Simulation summary

formula	space group	theory	remark	ω_max(Γ) [cm⁻¹]
CsCl-type RuSi	Pm-3m	rev-vdW-DF2	without LO-TO splitting	220